Calculated properties

β-silicon nitride, nitrogen interstitial (N(i)), charge +2, spin 1/2, about Cs symmetry, nucleus: N with 1 N at 1.17 Å and 2 Si at 1.94 Å, part of the defect, 1.17 Å from the atom with the most spin
functional: r2SCAN on HSE06 geometries
¹⁴N NQCC: 2.93 MHz
N↑ − N↓ in the atom's Voronoi cell: 0.122 electrons